First-principles data

| compound | space group | case | method | remark | electron affinity χ [eV] | expt. |
|---|---|---|---|---|---|---|
| In₂AlAsSb₂ (112̄0) | P3m1, no. 156 | 9.0 Å film | PBE | - | 3.88 | - |
| LiGe₂N₃ (110) | Cmc2₁, no. 36 | 14.3 Å film | HSE06+D3(BJ) | - | 2.62 | - |
| rocksalt barium monotelluride (110) | Fm3̄m, no. 225 | 4.9 Å film | PBEsol | - | 2.15 | BaTe (cubic, Fm-3m): electron affinity 1.43 eV (298 K) |
| AlGaN2 | P-4m2 | (100) surface, 14.1 Å film | PBE | - | 3.49 | - |
| ilmenite nickel titanium trioxide (101̄1) | R3̄, no. 148 | 8.4 Å film | r²SCAN | - | 4.56 | - |
| BiSbSe3 | R3m | sheet, 2 layers | HSE06 | doubtful | 4.88 | - |
| PdF₂ (palladium difluoride) | Pa3̄, no. 205 | (001) face, 5.3 Å film | PBE | doubtful: the cells may differ in a second way, such as a distortion that only some of them made, so their differences needn't come from the stated change | 6.17 | - |
| CdZrCSe (112̄0) | P3m1, no. 156 | 8.0 Å film | LDA | - | 3.84 | - |